Calculated properties

With hybrid DFT (HSE06), we obtain for the (110) surface of Cs2TlMnCl6 in Fm-3m (14.9 Å film) a near-Fermi-level density of states (DOS, window half-width ≈ 0.2 eV) of 0.098 states/eV per atom, a spin polarization near E_F of 100 % and a maximum spin magnetic moment on a single atom of 4.292 μB.
With DFT (r2SCAN), we obtain for SnGe5 (100) in #36 (hydrogen-terminated film, 12.3 Å thick) a γ (relative to bulk and molecular H2) of 0.340 J m-2.
With PET-MAD-S 1.6 (machine-learned potential), we obtain for YAu2 (001) in #139 (film thickness 13.4 Å) a surface energy per unit area of 1.24 J m-2.
With SevenNet-l3i5 (machine-learned potential), we obtain for Heusler YAu2In (110) (film thickness 9.7 Å) a surface energy per unit area of 0.64 J m-2.
Calculations on a neutral As monovacancy (V_As) in Ba4Au2AsP in #10 (pure-element reservoirs, 32-atom supercell) with SevenNet-l3i5 (machine-learned potential) yield a defect formation enthalpy ΔH_f of 1.05 eV.
Calculations on a neutral Tl monovacancy (V_Tl) in CaTl2O4 in #63 (pure-element reservoirs, 42-atom supercell) with rVV10 (remark: doubtful: it includes the strain energy of another functional's geometry) yield a defect formation enthalpy ΔH_f of 5.07 eV.
With r²SCAN+D3(BJ), we obtain for HfTiSnS6 in #8 an atomic volume of 21.8 Å³/atom.
Calculations on Hf3Zn2 (101) in #123 (film thickness 12.7 Å) with DFT (PBEsol) yield a surface energy per unit area of 2.06 J m-2.
With DFT (r2SCAN), we obtain for Ti4IrCo (101) in #123 (film thickness 11.5 Å) a near-Fermi-level density of states (DOS, window half-width ≈ 0.2 eV) of 0.708 states/eV per atom, a spin polarization near E_F of 0.89 % and a maximum spin magnetic moment on a single atom of 1.282 μB.
With DFT (r2SCAN), we obtain for a substitutional Sb impurity at the Ti site (Sb_Ti) in AgCrTiS4 in #24 (1 of 4 replaced) (remark: doubtful) a total spin moment per cell of 11 μB.
Calculations on a neutral Se-on-Ag antisite (site 1 of 2) in Ag2CuAlSe4 in I-4 (32-atom cell) with hybrid DFT (HSE06) yield a near-Fermi-level density of states (DOS, window half-width ≈ 0.4 eV) of 0.481 states/eV per atom.
Calculations on MgZn2S2Te (100) in #44 (film thickness 4.0 Å) with DFT (PBEsol) yield a surface energy per unit area of 0.32 J m-2.
With DFT (PBEsol), we obtain for TaNbVW9 in #44 an atomic volume of 15.7 Å³/atom.
Calculations on Ba4CoTaO8 in #65 with PBEsol+DMFT yield a long-time d-shell moment in the paramagnet (maximum over sites) of 3.693 μB and a largest instantaneous d-shell moment m_inst of 3.729 μB.
With DFT (PBEsol), we obtain for a (110) film of Ta5Mo4Co (about 9 Å thick, with Ru for the outermost Co) a net magnetization of 0.04 μB/atom.
Calculations on a sheet of SrI2 in R-3m (3 layers) with rVV10 yield a calculated lowest direct bandgap of 3.818 eV.